Computed values

Formula & Symmetry & Theory & Calculated VBM–CBM gap [eV] \\
\hline
PbHgTc$_2$O$_8$ & R$\bar{3}$m & r2SCAN meta-GGA & 1.0 \\
Na$_3$Ce$_2$InS$_6$ & C2/m & HSE06 hybrid DFT & 2.5 \\